Computed values

[DFT (r2SCAN)] Sr3Th3NpN8 (R-3m): electron effective mass = 1.20 m_0
[r2SCAN+rVV10] C13H8Cu2N2O5 (C2/c): V/N = 11.1 Å3/atom
[DFT (r2SCAN)] CaAg2RhF8 (P2/m): elastic constant C11 = 31.8 GPa, elastic constant C12 = 39.1 GPa, elastic constant C13 = 24.9 GPa, elastic constant C22 = 120 GPa, elastic constant C23 = 43.0 GPa, elastic constant C33 = 80.9 GPa
[DFT (r2SCAN)] K3Y3RhO8 (R-3m): nearest-neighbour bond length d(Rh–O) = 2.08 Å, nearest-neighbour bond length d(Y–O) = 2.25 Å, nearest-neighbour bond length d(K–O) = 2.75 Å
[DFT (r2SCAN)] ZrSnSb (Fddd): mean Bader charge on zirconium atoms = 1.17 e, mean Bader charge on tin atoms = -0.47 e, mean Bader charge on antimony atoms = -0.70 e
[DFT (r2SCAN)] ordered W0.25Mo0.75 (P4/mmm): elastic constant C11 = 511 GPa, elastic constant C12 = 175 GPa, elastic constant C13 = 171 GPa, elastic constant C33 = 514 GPa, elastic constant C44 = 115 GPa, elastic constant C66 = 116 GPa
[r2SCAN+rVV10] Ag3PTe4 (Pmn2_1): electron occupation of the 5p subshell per tellurium atom = 4.4, occupied Te 5p band centre relative to the VBM = -3.03 eV
[r2SCAN+U] MgNi2O4 (P-1): V/N = 9.8 Å3/atom